Computed values

## a-In–Ga–Zn–O with cation ratio In:Ga:Zn = 2:2:1, Ga atom (neighbours O at 1.84, 1.92, 1.95, 2.02 and 2.17 Å; nearest metal Zn at 3.08 Å; 2.49 Å from the defect) at interstitial H (charge +1; as a hydroxyl; nearest metals Ga at 2.5 Å, Zn at 2.6 Å, In at 2.8 Å, In at 2.8 Å and In at 3.0 Å)
LAK on r2SCAN geometries results
remark: such values missed their lab check; a learned potential made the glass; the sign means little, as η is near 1
⁷¹Ga NMR quadrupolar coupling parameter C_Q: -16.5 MHz
quadrupolar asymmetry parameter ηQ: 0.98

## an interstitial O2 molecule in amorphous In-Zn oxide (In:Zn = 2:1), charge -1, as a superoxide ion, with O bonded to In at 2.37 Å, In at 2.38 Å, and O bonded to In at 2.24 Å, In at 2.38 Å
DFT-r2SCAN results
remark: a learned potential made the glass
d(O–O): 1.316 Å
ω_max of the defect (harmonic, host fixed): 1183 1/cm
mean q_Bader of that O: -0.42 e

## a-SiO2 slab with 4.1 surface OH per nm², reaction O-H* + MoCl5 → O-MoCl4* + HCl at a full inhibitor layer of ethanol (bound by EtOH + OH* → C2H5O* + H2O; 3.4 per nm²), 1.45 nm² slab cell, gas phase at 10 Pa
transition-state theory on r2SCAN+rVV10 results
remark: not checked against measurements; one patch of a glass that a learned potential made; other bonds change too; the slab has a lower form; with estimated vibrations
lg(r_net / s⁻¹) per site, competing pathways excluded, T = 250 °C: -12.4
lg(r_net / s⁻¹) per site, competing pathways excluded, T = 400 °C: -9.8
lg(r_net / s⁻¹) per site, competing pathways excluded, T = 550 °C: -8.1

## amorphous InGaZnO4 of low density (5.53 g/cm³), Ga atom (bonded to 4 O; 3.61 Å from the defect) at an O vacancy holding one H (charge -1; as H on metal; the missing O was bonded to 1 In, 2 Ga and 1 Zn; nearest metals Ga at 1.8 Å, In at 2.5 Å, Ga at 2.5 Å, Zn at 2.7 Å and Zn at 2.9 Å)
LAK on r2SCAN geometries results
remark: such values missed their lab check; a learned potential made the glass; it may ionize in a larger cell; metals trap two of the electrons, and in HSE06 such forms are almost never as stable as charge +1; includes a lasting rearrangement of the glass
⁷¹Ga NMR quadrupolar coupling parameter C_Q: -13.4 MHz

## reaction SbCl2Br(g) + e⁻ → SbCl2⁻(g) + Br(g)
B2GP-PLYP-D3(BJ)//ωB97X-D3(BJ) results
remark: not checked against measurements; a ground state's spin is unsure
reaction threshold energy from thermochemistry at 0 K: 0.97 eV

## Al- and V-codoped o-HfO2 (Pca2₁), Al at 6.25% and V at 6.25% of the cation sublattice, fully relaxed Hf28Al2V2O64 supercell, one special quasi-random structure
DFT-r2SCAN results
remark: not checked against measurements; uncertain, as one strain is very soft
BH: 144 GPa
Hill average of the shear modulus, μH: 68 GPa

## Cu2O(100) with bridging OH at an areal density of 5.6/nm², standing in for copper's native oxide, reaction O-H* + Ru(tmm)(CO)3 → O-Ru(CO)3(tmm·H)* (Ru(tmm)(CO)3 = tricarbonyl(trimethylenemethane)ruthenium) at a full inhibitor layer of (dimethylamino)trimethylsilane (bound by SiMe3(NMe2) + H* → SiC3H9* + C2H7N; 2.8 per nm²), A = 1.43 nm² per cell
optB88-vdW//r2SCAN+rVV10 results
remark: not checked against measurements; from a constrained structure, not a true saddle
ETS relative to the separated reactants: 3.52 eV
activation barrier from the adsorbed state: 3.97 eV
increase in TS energy caused by the inhibitor, relative to the uninhibited surface, each at its best site: 3.35 eV

## amorphous-phase HfF4, reaction Hf(C2H5)* + F* + C2H6(g) → Hf(C2H5)2* + HF(g) at a top Hf atom (originally bonded to 6 F), surface area of 1.39 nm² per cell
rev-vdW-DF2//r2SCAN+rVV10 results
remark: not checked against measurements; one site of one small amorphous model
energy change on ligand uptake: 2.36 eV

## the gas-phase dissociation AlMe2(OPh) → AlMe2 + OPh
ωB97M-V//ωB97X-D3(BJ) results
remark: not checked against measurements
BDE at 0 K: 4.44 eV

## amorphous GaZnO_x (Ga/Zn = 1/1), H atom (neighbours Ga at 1.60 Å (which has 3 O), Ga at 1.97 Å (4 O); nearest O at 2.30 and 2.52 Å) at an O vacancy holding one H (charge 0; as H on metal; the missing O was bonded to 3 Ga; nearest metals Ga at 1.8 Å, Ga at 1.9 Å, Ga at 2.3 Å, Zn at 3.1 Å and Zn at 3.2 Å)
DFT-r2SCAN results
remark: a learned potential made the glass; this form is never the stable one in HSE06
Ns↑ − Ns↓ in the atom's PAW sphere: 0.002 electrons

## otherwise H-covered Si(001)-2×1, reaction Si2H6(g) → SiH3* + SiH3* (dissociative adsorption; SiH3 goes to the Sb atom and SiH3 to the Si atom) at the two atoms of one dimer (bare Si and bare Sb), 2.36 nm² cell
r2SCAN+rVV10 results
remark: other bonds change too; the surface rearranged as it relaxed
d(Si–Sb) at the TS (bond formed): 4.20 Å
d(Si–Si) at the TS (bond formed): 2.34 Å
d(Si–Si) at the TS (bond cleaved): 2.50 Å
lower bound on the imaginary frequency of the transition state: 167 1/cm

## gaseous IrCp(CO)2, name: dicarbonyl(cyclopentadienyl)iridium
B2GP-PLYP-D3(BJ)//ωB97X-D3(BJ) results
remark: not checked against measurements
vertical ionization energy: 7.72 eV
IE_ad: 7.56 eV
AEA: 0.34 eV
anion vertical electron detachment energy (VEDE): 1.34 eV

## wurtzite ZnO [P6_3mc, hexagonal], Ga_Zn center, minimum-energy configuration at every charge state
DD-r2SCAN results
remark: not checked against measurements
lowest eigenvalue of the elastic dipole tensor in charge state +1, with the Fermi level at the VBM (positive for lattice expansion): 0.2 eV
middle of the three eigenvalues of the elastic dipole P, charge state q = +1, Fermi level pinned at the VBM, P > 0 for expansion: 1.2 eV
elastic dipole tensor, max. principal value (q = +1, EF at VBM, > 0 for expansion): 1.2 eV

## gas-phase dissociation Sb2 → Sb + Sb, parent molecule: diantimony
r2SCAN-D4//ωB97X-D3(BJ) results
remark: not checked against measurements
BDE at 0 K: 2.74 eV

## Ge [Fd-3m], in uniaxial strain normal to (100), lateral lattice held
DFT-r2SCAN results
interatomic distance for the most elongated Ge–Ge neighbor pair under 15% tensile strain: 2.589 Å
interatomic distance for the most elongated Ge–Ge neighbor pair under 18% tensile strain: 2.616 Å
interatomic distance for the most elongated Ge–Ge neighbor pair under 21% tensile strain: 2.643 Å
interatomic distance for the most elongated Ge–Ge neighbor pair under 24% tensile strain: 2.671 Å
interatomic distance for the most elongated Ge–Ge neighbor pair under 27% tensile strain: 2.700 Å
interatomic distance for the most elongated Ge–Ge neighbor pair under 30% tensile strain: 2.728 Å

## diamond cubic Si [Fd-3m], interstitial Rh, charge 0, spin 1/2, about C2v symmetry, nucleus: Si with 4 Si at 2.35 to 2.36 Å, 4.44 Å from the atom with the most spin, mean of 4 alike
DD-PBE0 on HSE06 geometries results
remark: sensitive to the k-mesh
net spin within the atom's Voronoi cell: 0.015 electrons

## cubic Y2O3, Ru_Y center, Wyckoff 8a site, 6-fold coordinated by O, mean neighbour distance 2.28 Å
r2SCAN with HSE06 band edges results
remark: such peaks were too low in GaN
Eem (radiative h⁺ capture, initial charge 0): 2.23 eV

## CaRh2Ge2 [I4/mmm], r2SCAN structure
r2SCAN + Boltzmann transport with a constant mean free path results
remark: not checked against measurements
transverse orbital magnetoresistance Δρ/ρ at Bλ = 100 T nm (averaged over three axes): 0.50 %
transverse orbital magnetoresistance Δρ/ρ at Bλ = 1000 T nm (averaged over three axes): 14 %
ordinary (orbital) longitudinal magnetoresistance averaged over three axes at a field–mean-free-path product of 100 T nm: 0.15 %
ordinary (orbital) longitudinal magnetoresistance averaged over three axes at a field–mean-free-path product of 1000 T nm: 6.3 %

## zinc-blende CdS, Ta_i center
DFT-r2SCAN results
net atomic charge of Ta from Bader analysis, defect charge state +5: 2.10 e
net atomic charge of Ta from Bader analysis, defect charge state +4: 1.85 e
net atomic charge of Ta from Bader analysis, defect charge state +2: 1.48 e
net atomic charge of Ta from Bader analysis, defect charge state +1: 1.25 e

## a-In–Ga–Zn–O with cation ratio In:Ga:Zn = 1:3:6, O atom (bonded to 1 Ga and 3 Zn; 3.34 Å from the defect) at interstitial H (charge -1; as a hydroxyl; nearest metals Zn at 2.4 Å, Zn at 2.4 Å, Zn at 2.6 Å, Zn at 2.7 Å and In at 2.7 Å)
HSE06 on r2SCAN geometries results
remark: such values missed their lab check; a learned potential made the glass; it may ionize in a larger cell; metals trap two of the electrons, and in HSE06 such forms are almost never as stable as charge +1
electric quadrupole coupling constant C_Q of the O-17 nucleus: -1.61 MHz

## gaseous GeH2(PMe3), name: dihydrido(trimethylphosphine)germanium
r2SCAN-D4//ωB97X-D3(BJ) results
remark: not checked against measurements
vertical ionization energy: 7.49 eV
IE_ad: 6.74 eV

## amorphous In-Ga-Zn oxide (In:Ga:Zn = 2:1:1), O atom (neighbours Ga at 1.98 Å (which has 3 O), In at 2.17 Å (5 O), Zn at 2.17 Å (3 O), In at 2.21 Å (6 O); 2.8 Å from the defect) at an O vacancy holding one H (charge 0; as H on metal; the missing O was bonded to 3 In and 1 Zn; nearest metals Ga at 1.7 Å, In at 1.8 Å, In at 2.3 Å, Zn at 2.9 Å and In at 3.6 Å)
HSE06 on r2SCAN geometries results
remark: not checked against measurements; a learned potential made the glass; this form is never the stable one in HSE06
isotropic hyperfine interaction constant of the ¹⁷O nucleus: -80.0 MHz
smallest-magnitude ¹⁷O A-tensor principal component: -68.0 MHz
¹⁷O hyperfine coupling Ayy (intermediate-magnitude principal value): -68.0 MHz
¹⁷O hyperfine principal value (largest in magnitude): -103 MHz

## an O vacancy near the interface of HfO2/SiO2 on Si(110), 1.2 Å into the amorphous SiO2 from interface 1, the upper (110) face of Si against SiO2, total charge 0, reaction: Si-Si + H2 → Si-H + H-Si
HISS results
remark: one path at one site in one model; not checked against measurements
energy of the reaction-path starting point relative to the neutral site and H2 at infinite separation: 0.50 eV
saddle-point energy relative to the neutral site and H2 at infinite separation: 1.95 eV
EFS relative to neutral site + H2(g): -1.00 eV

## P replacing Si at the (114)[1-10] STGB in C11b MoSi2, substitutional at a Si site 0.2 Å from the GB plane, one solute per 0.81 nm²
DFT-r2SCAN results
remark: not checked against measurements
segregation energy relative to a substitutional site in bulk MoSi2 (negative = favorable segregation): -0.26 eV

## the reaction N2H4* → NH2NH* + H* on Mo(110) precovered with 1.1 PhEt per nm², 1.75 nm² cell, PhEt: ethylbenzene
optB88-vdW//rev-vdW-DF2 results
remark: the same calculation in rev-vdW-DF2 missed its lab check on clean surfaces' barriers; the clean surface's cell may differ in width
change in transition-state energy from the clean surface, with both energies relative to the gas: 0.11 eV

## splitting of BHOC(CH3)(CHC(CH3)(O))* on Ru(10-11) into co-product adsorbates acetylacetonate (acac*) and BH*, acac: acetylacetonate
harmonic transition-state theory on optB88-vdW//rev-vdW-DF2 results
remark: the same calculation in rev-vdW-DF2 missed its lab check on barriers; a lower path, on which other bonds change too, may exist; the barrier may be too low, as DFT didn't follow the whole path
log10 of the forward rate constant in s⁻¹ at 200 °C: 2.3
log10 of the forward rate constant in s⁻¹ at 300 °C: 4.2
log10 of the forward rate constant in s⁻¹ at 400 °C: 5.6
lg(k_rev/s⁻¹) at 300 °C, site-normalised, unit coverages: 0.7

## phosphorus–tellurium neutral-atom pair in isolation, lowest-lying state found, unrestricted orbitals
scalar-relativistic Hartree-Fock results
remark: unlike r2SCAN's
2M_S at R = 0.4 Å: 3

## clean platinum (111) surface, ordered monolayer of the thiol C18H38S (R-SH → RS* + ½ H2, R = octadecyl)
r2SCAN+rVV10 on rev-vdW-DF2 geometries results
remark: this kind of calculation missed its lab check
most favourable monolayer density in terms of energy per molecule (of 3.75, 4.28 and 5): 3.75 molecules/nm²

## gaseous GeEtCl2, name: dichloro(ethyl)germanium
r2SCAN-D4//ωB97X-D3(BJ) results
remark: not checked against measurements
vertical ionization energy: 8.51 eV
IE_ad: 7.60 eV
electron affinity (vertical): 1.84 eV
AEA: 2.71 eV
anion vertical electron detachment energy (VEDE): 3.20 eV

## Ir(111) with Ni in a quarter of its top layer
DFT-PBEsol results
remark: the added element's arrangement is assumed
electron work function: 5.5 eV

## bare TiN(100), reaction BuPO3H2 → O2P(OH)Bu* + H* (by O-H scission, with the H going to the surface's N; BuPO3H2 = butylphosphonic acid), 1.16 nm² cell, gas at 10 Pa
transition-state theory on optB88-vdW//r2SCAN+rVV10 results
remark: r2SCAN+rVV10 missed its lab check on sticking probabilities; no saddle was found; the adsorbed molecule has all but reacted
lg(rf / s⁻¹) per site, reverse reaction excluded, T = 250 °C: 4.3

## tetragonal ZrO2 in P42/nmc with Gd at 6.25% and Sc at 6.25% of the cation sites and O vacancies at 3.12% of the O sites for charge neutrality, fully relaxed Zr28Gd2Sc2O62 supercell, one special quasi-random structure
r2SCAN+rVV10 results
ECN of O: 3.5
mean bond distance of O to its bonded neighbours: 2.168 Å